First-principles data

| Compound | Symmetry | Functional | Remark | Calculated band gap E_g [eV] |
|---|---|---|---|---|
| GeSi3 | P2/m | revPBE | - | 0.30 |
| CdZnTeSe | R3m | PW91 | doubtful: so small a gap may close between the k-points | 0.09 |